DFT results

OsMn3Ta2 [R-3m] was studied in r²SCAN, where its calculated band gap with spin-orbit coupling equals 0.00 eV.
Ir12Sc2Si7 [P-6] was studied in r²SCAN, where its calculated band gap with spin-orbit coupling equals 0.00 eV.
U3CaTl4O12 [Im-3m] was studied in HSE06, where its calculated band gap with spin-orbit coupling equals 2.69 eV.
Within r²SCAN, SmCuSb2 [P4/nmm] (remark: 4f levels left out) is found to have a calculated band gap with spin-orbit coupling of 0.00 eV.
Within HSE06, Sb2Po2S [R-3m] is found to have a calculated band gap with spin-orbit coupling of 0.06 eV.
Within r²SCAN, Y2RuIrGa4 [Amm2] is found to have a calculated band gap with spin-orbit coupling of 0.00 eV.
bcc Ra was studied in r²SCAN, where its calculated band gap with spin-orbit coupling equals 0.00 eV.
Within r²SCAN, Hf2NiAs2 [P63/mmc] is found to have a calculated band gap with spin-orbit coupling of 0.00 eV.
TlHg2Br [Cmcm] was studied in HSE06, where its calculated band gap with spin-orbit coupling equals 0.00 eV.
Within r²SCAN, Y2RhIrGa4 [Amm2] is found to have a calculated band gap with spin-orbit coupling of 0.00 eV.
BiAu2Ag [P4/mmm] was studied in r²SCAN, where its calculated band gap with spin-orbit coupling equals 0.00 eV.
Within HSE06, TaNTe [R-3m] is found to have a calculated band gap with spin-orbit coupling of 0.00 eV.